Simulation summary

gas-phase reaction GeH3(NEtMe) → GeH3 + NEtMe
functional: a collision-limit estimate on PBE0-D3(BJ)
remark: not checked against measurements
upper-bound log10 k(p→∞) at 200 °C, with k in s⁻¹: -11.9
upper-bound log10 k(p→∞) at 300 °C, with k in s⁻¹: -6.6
upper-bound log10 k(p→∞) at 400 °C, with k in s⁻¹: -2.9

the gas-phase reaction Ga(NMe2)(OH)2 → Ga(OH)2 + NMe2
functional: a collision-limit estimate on PBE0-D3(BJ)
remark: not checked against measurements
upper-bound log10 k(p→∞) at 200 °C, with k in s⁻¹: -12.6
upper-bound log10 k(p→∞) at 300 °C, with k in s⁻¹: -7.1
upper-bound log10 k(p→∞) at 400 °C, with k in s⁻¹: -3.3